WMo3SeTe7 (space group P3m1)
functional: r²SCAN+rVV10
orientationally averaged effective hole mass (harmonic average): 1.340 m_e

trigonal ordered MgSe0.75Te0.25 (space group P3m1)
functional: r2SCAN
orientationally averaged effective hole mass (harmonic average): 0.543 m_e

trigonal CdZn2S2Se (space group P3m1), -2.4% biaxial strain in the (0001) plane
functional: mBJ
orientationally averaged effective hole mass (harmonic average): 0.547 m_e

monoclinic ordered Ge1.5Si1.5N4 (space group C2)
functional: LDA
remark: doubtful
orientationally averaged effective hole mass (harmonic average): 1.374 m_e